Simulation summary

We ran GGA-PBEsol on IrCuAl2 (P4mm, #99) and found that its density of states within about 0.2 eV of the Fermi energy is 0.428 states/eV per atom and its average Fermi velocity is 4.155 10⁵ m/s.
We ran GGA-PBEsol on WN (P63mc) and found that its density of states within about 0.2 eV of the Fermi energy is 0.681 states/eV per atom and its average Fermi velocity is 3.961 10⁵ m/s.
When LaPb3 (Pm-3m, #221) is calculated with GGA-PBEsol (remark: doubtful: the k-mesh, or the interpolation on it, may be too coarse), the density of states within about 0.2 eV of the Fermi energy is 0.613 states/eV per atom and the average Fermi velocity is 5.396 10⁵ m/s.
We ran LAK on NiAl2 (P-3m1, #164) and found that its density of states within about 0.2 eV of the Fermi energy is 0.355 states/eV per atom and its average Fermi velocity is 6.633 10⁵ m/s.
We ran GGA-PBEsol on Ni2CuSn (R3m, #160) (+1% biaxial strain in the (0001) plane) and found that its density of states within about 0.2 eV of the Fermi energy is 0.508 states/eV per atom, its energy difference ΔE with respect to the unstrained lattice is 2.425 meV atom⁻¹ and its mean in-plane normal stress in the tension-positive convention is 3.047 GPa.
When CoZnOTe (R3m, #160) is calculated with optB86b-vdW, the density of states within about 0.2 eV of the Fermi energy is 0.513 states/eV per atom and the average Fermi velocity is 2.313 10⁵ m/s.
We ran GGA-PBE on AuAgIn (R3m, #160) and found that its density of states within about 0.2 eV of the Fermi energy is 0.345 states/eV per atom.
When a sheet of HfSTe (+2.4% biaxial strain in its plane) is calculated with LDA+SOC, the density of states within about 0.2 eV of the Fermi energy is 0.165 states/eV per atom.
When Cr3GaN (Pm-3m, #221) (on the lattice of Co3GaN) is calculated with WC, the density of states within about 0.2 eV of the Fermi energy is 0.929 states/eV per atom and the maximum local spin moment is 0.000 Bohr magnetons.
We ran r²SCAN on WHfSSe3 (P3m1, #156) and found that its density of states within about 0.2 eV of the Fermi energy is 0.121 states/eV per atom.
We ran AM05 on YPt2Si2 (I4/mmm) and found that its density of states within about 0.2 eV of the Fermi energy is 0.567 states/eV per atom.
We ran GGA-PBE on Hf2ZrV (Imm2, #44) and found that its density of states within about 0.2 eV of the Fermi energy is 1.377 states/eV per atom, its average Fermi velocity is 2.224 10⁵ m/s, its spin polarization P close to the Fermi level is -33.91 % and its maximum local spin moment is 1.445 Bohr magnetons.
When ZrWN2 (P4/mmm) (at 4.5 GPa) is calculated with LDA, the density of states within about 0.2 eV of the Fermi energy is 0.496 states/eV per atom and the average Fermi velocity is 6.335 10⁵ m/s.
We ran LDA on CaPbO3 (Pm-3m) (remark: doubtful) and found that its density of states within about 0.2 eV of the Fermi energy is 0.099 states/eV per atom.
When TaWAs2 (Pmm2, #25) (-3.6% biaxial strain in the (100) plane) is calculated with optB88-vdW, the density of states within about 0.2 eV of the Fermi energy is 0.406 states/eV per atom, the average Fermi velocity is 4.034 10⁵ m/s, the energy difference ΔE with respect to the unstrained lattice is 49.28 meV atom⁻¹ and the mean in-plane normal stress in the tension-positive convention is -12.60 GPa.
We ran RPBE on AuBiSe2 (P3m1, #156) and found that its density of states within about 0.2 eV of the Fermi energy is 0.259 states/eV per atom and its average Fermi velocity is 4.477 10⁵ m/s.
We ran GGA-PBE on half-Heusler CoMnSb and found that its density of states within about 0.2 eV of the Fermi energy is 0.535 states/eV per atom, its average Fermi velocity is 3.516 10⁵ m/s, its spin polarization P close to the Fermi level is 94.88 % and its maximum local spin moment is 3.256 Bohr magnetons.
When Hf2ZrC2N (P3m1, #156) (+2.4% biaxial strain in the (0001) plane, other dimensions held) is calculated with GGA-PBE, the density of states within about 0.2 eV of the Fermi energy is 0.177 states/eV per atom, the energy difference ΔE with respect to the unstrained lattice is 25.54 meV atom⁻¹ and the mean in-plane normal stress in the tension-positive convention is 13.12 GPa.
We ran optB88-vdW on ordered NiSi0.25Ge0.75 (Cm, #8) (-0.8% uniaxial strain along [100]) and found that its density of states within about 0.2 eV of the Fermi energy is 0.366 states/eV per atom.
We ran PBEsol+SOC on an isolated sheet of TiSnSSe3 and found that its density of states within about 0.2 eV of the Fermi energy is 0.201 states/eV per atom.
When VZr2TaSi4 (Pmm2, #25) is calculated with GGA-PBE, the density of states within about 0.2 eV of the Fermi energy is 0.660 states/eV per atom.
When Ta2CrC3 (P-3m1) is calculated with r²SCAN, the density of states within about 0.2 eV of the Fermi energy is 0.243 states/eV per atom, the spin polarization P close to the Fermi level is -17.23 % and the maximum local spin moment is 2.413 Bohr magnetons.
We ran r²SCAN on ordered Hf0.25Ti0.75Si (Pm, #6) (-2% biaxial strain in the (001) plane) and found that its density of states within about 0.2 eV of the Fermi energy is 0.272 states/eV per atom, its energy difference ΔE with respect to the unstrained lattice is 12.34 meV atom⁻¹ and its mean in-plane normal stress in the tension-positive convention is -6.296 GPa.
When FePtPd2 (Fm-3m) is calculated with BLYP, the density of states within about 0.2 eV of the Fermi energy is 0.894 states/eV per atom, the average Fermi velocity is 2.759 10⁵ m/s, the spin polarization P close to the Fermi level is -33.80 % and the maximum local spin moment is 3.266 Bohr magnetons.